Q: What does r2SCAN give for NbTiGe [No. 59]?
A: The ΔH$_f$ is -0.56 eV per atom.

Task: estimate the rev-vdW-DF2 result for Au$_2$Br$_3$Cl [No. 6].
Answer: ΔH$_f$ -0.28 eV per atom

Task: estimate the PET-OMat-S (machine-learned potential) result for Ag$_2$IrRuLa$_4$ [No. 6].
Answer: ΔH$_f$ -0.44 eV per atom

Q: What does PBEsol give for FeCo$_4$Sc$_5$ [No. 123]?
A: The ΔH$_f$ is -0.30 eV per atom.